Computed values

* Zn on Si's site near the interface of amorphous SiO2 on amorphous InGaZnO4, 5.7 Å into the amorphous SiO2 from interface 2, at a site bonded to 4 O: DFT (r2SCAN) (remark: one site in one model; a metastable level in HSE06; involves a charge at which the stack's own anions bond to each other; the same calculation in HSE06 missed its lab check) transition level above valence band of amorphous InGaZnO4 (0/-1) 0.85 eV